Computed values

Within DFT (r2SCAN), SrLa2Ta2N6 (I4/mmm) is found to have an electron effective mass of 0.27 m_e.